MgO8Cl2 (#14), neutral O vacancy (site 1 of 4), 44-atom cell, from the pure elements / MS0 (remark: doubtful: it includes the strain energy of another functional's geometry) / E_form 0.55 eV
AgCr4AlS8 (#216), neutral Ag self-interstitial, 28-atom cell, from the pure elements / r²SCAN+rVV10 (remark: not the ground state) / E_form 2.40 eV
Co2In3 (P-3m1), neutral Co vacancy, 30-atom cell, In-rich / DFT (r2SCAN) (remark: doubtful: the cells may differ in a second way, such as a distortion that only some of them made, so their differences needn't come from the stated change) / E_form -0.62 eV
CaIrCoSi2 (#119), neutral O interstitial, 25-atom cell, from the pure elements / DFT-PBEsol / E_form -1.77 eV
ordered Ta0.5Nb0.5As1.25P0.75 (#8), neutral As-on-P antisite (next to 3 As, 2 Nb and 1 Ta), 36-atom cell, from the pure elements / DFT-PBEsol / E_form 0.35 eV
Zr6CoSe2 (#157), neutral Zr vacancy (11-fold site), 27-atom cell, from the pure elements / GAM (remark: doubtful: it includes the strain energy of another functional's geometry) / E_form 2.52 eV
InGa3Al4P8 (R3m), neutral P vacancy (site 8 of 8), 48-atom cell, from the pure elements / DFT-PBEsol / E_form 2.07 eV
MgZn5SSe5 (#8), neutral Se vacancy (site 5 of 5), 36-atom cell, from the pure elements / MS-PBEl (remark: doubtful: it includes the strain energy of another functional's geometry) / E_form 3.48 eV
ordered GaTe0.5Se0.5 (#187), neutral Te vacancy, 32-atom cell, from the pure elements / PBEsol+D3(BJ) / E_form 2.22 eV
ordered MgGa1.5Al0.5O4 (#12), neutral Li interstitial, 28-atom cell, from the pure elements / DFT (r2SCAN) / E_form 2.71 eV
Y2Sc2BBr5 (C2/m), neutral Y-on-Sc antisite, 30-atom cell, from the pure elements / DFT (r2SCAN) / E_form -0.20 eV
SrPtNiGa2 (#129), neutral Sr self-interstitial, 30-atom cell, from the pure elements / N12 (remark: doubtful: it includes the strain energy of another functional's geometry) / E_form 3.06 eV
Ca2PtAuN (#123), neutral Pt vacancy, 30-atom cell, from the pure elements / DFT (r2SCAN) / E_form 1.95 eV
Nb4Co5Sb5 (#82), neutral Sb vacancy (4-fold site), 28-atom cell, from the pure elements / DFT-PBEsol (remark: doubtful) / E_form 5.57 eV
WMo2Ru3 (P-6m2), neutral Mo vacancy, 54-atom cell, from the pure elements / PET-OMat-S (machine-learned potential) / E_form 2.18 eV
GaAl7P3As5 (Pm), neutral As vacancy (site 4 of 5), 32-atom cell, from the pure elements / DFT (LDA) (remark: doubtful: it includes the strain energy of another functional's geometry) / E_form 4.08 eV
SrMg9Y2 (#166), neutral Mg-on-Y antisite, 48-atom cell, from the pure elements / DFT (r2SCAN) / E_form 0.48 eV
Y3IrPdAgIn3 (#143), neutral In vacancy, 27-atom cell, from the pure elements / DFT (r2SCAN) / E_form 1.32 eV
CaRuGa2 (#166), neutral Ca vacancy, 32-atom cell, from the pure elements / DFT (r2SCAN) / E_form 3.24 eV
Na4MgSi2Se6 (#5), neutral Se vacancy (site 1 of 3), 26-atom cell, from the pure elements / DFT-PBEsol / E_form 2.58 eV
Pb2CdSeTe2 (#12), neutral Pb vacancy (next to 1 Se and 5 Te), 36-atom cell, from the pure elements / DFT-PBEsol (remark: doubtful) / E_form 1.69 eV
Y8AuGe5 (#82), neutral Au-on-Ge antisite (site 1 of 2), 28-atom cell, from the pure elements / DFT-PBEsol / E_form 0.93 eV
YAlGe2O7 (C2), neutral O interstitial, 33-atom cell, from the pure elements / DFT (r2SCAN) / E_form 1.29 eV
Zr2PdS4 (#141), neutral S vacancy, 28-atom cell, from the pure elements / PET-OMat-S+D3(BJ) (machine-learned potential) / E_form 3.84 eV
Hf2TiV2Se10 (P-3m1), neutral Ti-on-Hf antisite, 45-atom cell, from the pure elements / MACE-MPA-0 (machine-learned potential) (remark: doubtful: it includes the strain energy of another functional's geometry) / E_form 0.54 eV
Nb4GaTe6Se2 (#44), neutral Se vacancy, 26-atom cell, from the pure elements / r²SCAN+SOC (remark: doubtful: it includes the strain energy of another functional's geometry) / E_form 3.77 eV
YPd3AuB (#162), neutral B self-interstitial, 36-atom cell, from the pure elements / BEEF-vdW (remark: doubtful: it includes the strain energy of another functional's geometry) / E_form 2.16 eV
ordered Si0.5Ge0.5 (#11), neutral Ge vacancy (site 1 of 3), 48-atom cell, Ge-rich / DFT-PBEsol / E_form 3.50 eV
Sn8Si7C (#1), neutral Sn-on-Si antisite (site 7 of 7), 32-atom cell, from the pure elements / DFT (r2SCAN) / E_form 0.31 eV
Ir4Ni5 (#139), neutral Ni vacancy (next to 8 Ir and 4 Ni), 27-atom cell, Ni-rich / DFT-PBEsol / E_form 1.46 eV
Ti5GaSb2 (#140), neutral Ga vacancy, 32-atom cell, from the pure elements / hybrid DFT (HSE06) (remark: doubtful: it includes the strain energy of another functional's geometry) / E_form 3.65 eV
Ti2PdCu2 (#129), neutral Ti-on-Pd antisite, 40-atom cell, from the pure elements / DFT (r2SCAN) / E_form 2.05 eV